Computed values

* orthorhombic TiTa<sub>3</sub> (space group Immm, orthorhombic): r²SCAN net transport spin polarization along the majority-spin direction 0.00 %, lowest intraband plasma frequency over all polarization directions 4.49 eV, maximum directional plasma frequency ω<sub>p</sub>,max 5.95 eV, electron mean free path–resistivity product λρ_0 7.2 10⁻¹⁶ Ω m², best-axis resistivity scaling figure of merit ρ<sub>0</sub> × λ 5.5 10⁻¹⁶ Ω m², ρλ along the worst axis 8.8 10⁻¹⁶ Ω m²
* triclinic Ca<sub>3</sub>Al<sub>3</sub>N<sub>5</sub> (space group P-1, triclinic): r2SCAN+rVV10 with independent particles and HSE06's gap, at long wavelengths long-wavelength birefringence in the independent-particle approximation 0.033, long-wavelength refractive index (IPA) 2.13
* orthorhombic CaPbTi<sub>2</sub>O<sub>6</sub> (space group Amm2, orthorhombic): r²SCAN mass per unit volume 5.72 g/cm3, ΔE vs. competing phases 13 meV per atom, atomization energy per atom 6.11 eV per atom
* tetragonal BaZn<sub>2</sub>Sn<sub>2</sub> (112) (space group P4/nmm, tetragonal): r²SCAN vacuum work function 3.70 eV
* C15 HfW2 (space group Fd-3m), (111) surface: r²SCAN vacuum work function 3.08 eV
* orthorhombic Ca<sub>5</sub>Al<sub>2</sub>Bi<sub>6</sub> (100) (space group Pbam, orthorhombic): r2SCAN+rVV10 vacuum work function 3.60 eV
* Sc5Sb4Se (space group Immm): r2SCAN+rVV10 mass per unit volume 5.42 g/cm3, ΔE vs. competing phases 9 meV per atom, atomization energy per atom 4.75 eV per atom, DOS at E<sub>F</sub> 0.26 per eV per atom
* MgHgTeSe (space group R3m), temperature: 300: PBEsol lattice thermal conductivity along the most conductive direction at room temperature from the Boltzmann transport equation with PBEsol 2.58 W/mK, directionally averaged isotopically pure lattice thermal conductivity κ<sub>lat</sub> at room temperature from the Boltzmann transport equation with the PBEsol functional 2.21 W/mK, four-phonon scattering fraction for heat-carrying phonons at room temperature (BTE, PBEsol) 35.6 %, phonon mean free path at 50% cumulative lattice thermal conductivity at room temperature (BTE, PBEsol) 15.8 nm, κ<sub>lat</sub> (a axis, 300 K, PBEsol BTE) 2.58 W/mK, κ<sub>ph</sub>,b (300 K, PBEsol BTE) 2.58 W/mK
* orthorhombic Zn<sub>2</sub>TiON<sub>2</sub> (space group Cmc2<sub>1</sub>, orthorhombic): HSE06 with spin-orbit coupling where it matters, averaged at 300 K, over all directions average hole effective mass (HSE06) 1.54 mₑ
* SrCaTl (space group Pnma): PBEsol mass per unit volume 5.31 g/cm3, DOS at E<sub>F</sub> 0.84 per eV per atom
* orthorhombic BaMgTe<sub>2</sub> (space group Pnma, orthorhombic): r2SCAN+rVV10 enthalpy of formation -1.55 eV per atom
* monoclinic La<sub>2</sub>N<sub>2</sub>S (space group C2/c, monoclinic): HSE06 theoretical VBM–CBM gap 1.27 eV
* tetragonal Nb<sub>3</sub>B<sub>2</sub> (space group P4/mbm, tetragonal): r²SCAN mass per unit volume 7.86 g/cm3, ΔE vs. competing phases -33 meV per atom, atomization energy per atom 7.03 eV per atom, DOS at E<sub>F</sub> 0.27 per eV per atom; vs experiment: density 8 g/cm³ (X-ray)
* monoclinic Ag<sub>2</sub>MgSnSe<sub>2</sub>S<sub>2</sub> (space group C2, monoclinic): r2SCAN+rVV10 mass per unit volume 4.80 g/cm3, ΔE vs. competing phases 52 meV per atom, atomization energy per atom 3.50 eV per atom
* monoclinic SrNd<sub>2</sub>Si<sub>2</sub>Se<sub>8</sub> (space group Cc, monoclinic), spin-restricted: r2SCAN+rVV10 mass per unit volume 5.03 g/cm3
* Ti3Os2Zn (space group P4/mmm): the Boltzmann equation for a metal (on r2SCAN's electron-phonon coupling, with PBEsol's spin-orbit correction) conduction-electron mean free path at room temperature calculated with r2SCAN plus any correction for spin-orbit interaction 45.8 nm, phonon contribution to the electrical resistivity at room temperature 17.30 μΩ·cm, r2SCAN square-wire resistivity ρ (w = 8 nm, T = 300 K, any SOC correction included) 73.4 μΩ·cm, electron transport relaxation time τ<sub>tr</sub> at room temperature (Drude model, r2SCAN, incl. any SOC correction) 84.6 fs, resistivity along the most resistive direction divided by that along the least resistive (r²SCAN, any spin-orbit correction included) 1.06, ρ<sub>ph</sub>(300 K) along the best-conducting direction (r2SCAN, SOC-corrected where applicable) 16.69 μΩ·cm